Calculated properties

With PBEsol on rescaled r2SCAN geometries, we obtain for a suspended (110)-oriented film, 0.75 nm in thickness, of cobalt disilicide (Fm$\bar{3}$m) (number of atomic layers: 4, T: 300 K, transport axis: [001]) (remark: not checked against measurements) a width-normalised ballistic conductance for a chemical potential shift of -0.2 eV of 6.64 G₀/nm, a width-normalised ballistic conductance for a chemical potential shift of -0.1 eV of 6.34 G₀/nm, a width-normalised ballistic conductance for a chemical potential shift of +0.1 eV of 7.00 G₀/nm and a width-normalised ballistic conductance for a chemical potential shift of +0.2 eV of 6.51 G₀/nm. Calculations on a suspended (010)-oriented film, 0.67 nm in thickness, of nickel monosilicide (Pnma) (number of atomic layers: 4, T: 300 K, transport axis: [001]) with PBEsol on rescaled r2SCAN geometries (remark: not checked against measurements) yield a G$_{ball}$/W of 4.18 G₀/nm, a Sharvin conductance per unit cross section G$_{Sh}$/A of 0.486 ×10¹⁵ S/m², a ballistic conductance per unit area normalised by its bulk value of 0.951 and a conductivity normalised by its bulk value at the same constant τ of 0.626. With PBEsol + non-self-consistent spin-orbit coupling on rescaled r2SCAN geometries, we obtain for a suspended (110)-oriented film, 0.42 nm in thickness, of rhodium aluminide (Pm$\bar{3}$m) (number of atomic layers: 2, T: 300 K, transport axis: [1$\bar{1}$0]) (remark: not checked against measurements) a G$_{ball}$/W of 5.21 G₀/nm, a Sharvin conductance per unit cross section G$_{Sh}$/A of 0.960 ×10¹⁵ S/m², a ballistic conductance per unit area normalised by its bulk value of 2.28 and a conductivity normalised by its bulk value at the same constant τ of 1.72. Calculations on a suspended (001)-oriented film, 1.77 nm in thickness, of niobium arsenide (I4$_1$md) (non-symmetric slab, 12 layers of atoms, niobium-terminated upper face decorated with ordered oxygen adatoms (8.3 nm⁻²), at 300 K, current parallel to the less resistive <100> axis in the film plane) with r2SCAN (remark: not checked against measurements) yield a G$_{ball}$/W of 5.34 G₀/nm, a Sharvin conductance per unit cross section G$_{Sh}$/A of 0.234 ×10¹⁵ S/m², a ballistic conductance per unit area normalised by its bulk value of 4.64 and a conductivity normalised by its bulk value at the same constant τ of 4.20.